DFT results

Calculations on the (100) surface of FrRb4H5 (space group Immm) (4.2 Å film) with PBEsol yield an E_vac − E_VBM of 3.16 eV.
With SOGGA, we obtain for a neutral silver vacancy (VAg) (site 3 of 3) in La4Pd2Ag5 (space group #2) (33-atom cell, chemical potentials of the pure elements) (remark: doubtful: it includes the strain energy of another functional's geometry) a formation energy E_f of 0.65 eV.
With r2SCAN, we obtain for selenium at the chlorine position (SeCl) in ordered InCl0.25I0.75 (space group #65) (site fraction 1/4) a calculated widest DOS gap near the Fermi level E_F of 1.025 eV and a calculated energy gap between occupied and unoccupied states of 0.000 eV.
Calculations on a neutral Al vacancy (site 1 of 2) in Ga4Al3As7 (space group C2) (28-atom cell, from the pure elements) with PBEsol yield a formation energy E_f of 3.65 eV.
With HSEsol, we obtain for ZrNb2C2(100) (space group #71) (9.7 Å thick layer) a workfunction of 3.45 eV.
Calculations on YCoSn(100) (space group #62) (3.6 Å thick layer) with HSE06 (remark: doubtful: it includes the strain energy of another functional's geometry) yield a specific surface energy of 1.23 J/m^2.
With BEEF-vdW, we obtain for Zn substituting for Pd (next to 7 Ge and 1 Pd) in Pd3Ge4 (space group R-3m) (1 in 12) a density of states within about 0.4 eV of the Fermi energy of 0.398 states/eV per atom.
Calculations on BaPtAl6 (space group #123) with SCAN yield a density of states within about 0.4 eV of the Fermi energy of 0.271 states/eV per atom.
Calculations on P substituting for O (3-fold site) in Mg2BiAsO6 (space group Cmcm) (4.17% P) with DD-r2SCANH yield a calculated energy gap between occupied and unoccupied states of 3.357 eV, a net μ_spin per cell of 1 Bohr magnetons and a largest on-site spin moment of 0.355 Bohr magnetons.
Calculations on Sn substituting for Ti in Rb2TiF5 (space group P4/mmm) (1 in 4) with TM (remark: doubtful: it includes the strain energy of another functional's geometry) yield a substitution energy E_sub of 3.99 eV.
Calculations on Y5S6 (space group #12) with PBEsol yield a V/N of 22.0 Å3/atom.
With GAM, we obtain for neutral antisite strontium on the lanthanum sublattice (SrLa) (next to 1 La, 12 Rh and 3 Sr) in SrLa3Rh8 (space group #160) (36-atom supercell) a density of states within about 0.4 eV of the Fermi energy of 0.869 states/eV per atom.
With optPBE-vdW, we obtain for germanium at the boron position (GeB) in SrGa2B2O7 (space group #155) (site fraction 1/8) (remark: doubtful: it includes the strain energy of another functional's geometry) a substitution energy E_sub of 3.67 eV.
Calculations on SrTeO4(001) (space group #13) (10.6 Å thick layer) with PBEsol yield a specific surface energy of 0.68 J/m^2.
With vdW-DF3-opt1, we obtain for a neutral yttrium vacancy (VY) (next to 2 P and 3 S) in Y8P3S4 (space group #12) (30-atom supercell) a density of states within about 0.4 eV of the Fermi energy of 0.372 states/eV per atom.
Calculations on a (001) film of Ni3P (about 10 Å thick) with HISS yield a density of states within about 0.2 eV of the Fermi energy of 0.345 states/eV per atom.
Calculations on a neutral titanium vacancy (VTi) in Ti2Rh9Zn (space group #123) (48-atom supercell) with r2SCAN yield a mean radial displacement of the defect's first coordination shell (positive outward) of -0.038 angstrom and a maximum displacement of a host atom from its unrelaxed position of 0.060 angstrom.
Calculations on V5Sb4(110) (space group #87) (6.9 Å thick layer) with HSE06 yield a density of states within about 0.2 eV of the Fermi energy of 0.371 states/eV per atom.
With SOGGA, we obtain for hafnium at the scandium position (HfSc) in Sc2TiRh5B2 (space group #127) (site fraction 1/8) a density of states within about 0.4 eV of the Fermi energy of 0.332 states/eV per atom.
With AM05, we obtain for Pd4AgO8(110) (space group #12) (10.4 Å thick layer) a calculated energy gap of 0.00 eV.
Calculations on neutral interstitial iridium (Ir(i)) in LaZr2Ir2 (space group #139) (25-atom supercell) with r2SCAN yield a maximum displacement of a host atom from its unrelaxed position of 0.433 angstrom.
With HSE06, we obtain for Hf2S3(11-20) (space group #148) (9.1 Å thick layer) (remark: doubtful: it includes the strain energy of another functional's geometry) a specific surface energy of 0.80 J/m^2.
Calculations on a neutral germanium vacancy (VGe) (site 2 of 2) in Si3CGe2 (space group #156) (24-atom supercell) with LDA yield a density of states within about 0.4 eV of the Fermi energy of 0.259 states/eV per atom.
With BEEF-vdW, we obtain for gallium at the tin position (GaSn) (site 4 of 6) in Sn6Ge5Si (space group #156) (site fraction 1/24) (remark: doubtful: the average over energy may be far from the value at the Fermi level itself, and can even change the other way) a density of states within about 0.4 eV of the Fermi energy of 0.147 states/eV per atom.